* tetragonal AlB4N5 (I-4), +3% axial strain along [001] at fixed cross-section: DFT-PBEsol directionally averaged hole effective mass (harmonic mean) 0.600 m_0, strain energy 11.01 meV per atom, uniaxial stress (tension positive) 17.86 GPa